r2SCAN+rVV10 + harmonic transition-state theory on rescaled r2SCAN geometries and vibrations run on Nb (niobium metal) (space group Im-3m, cubic), O_i diffusion (remark: the same calculation in r2SCAN missed its lab check on diffusivities) finished: log₁₀[D(100 °C)/(m² s⁻¹)] = -22.5, log₁₀[D(400 °C)/(m² s⁻¹)] = -15.5, log₁₀[D(800 °C)/(m² s⁻¹)] = -12.3, diffusion activation energy Q (from the slope of the Arrhenius plot at 400 °C) = 1.17 eV, common logarithm of the diffusion frequency factor D₀ in m²/s at 400 °C = -6.8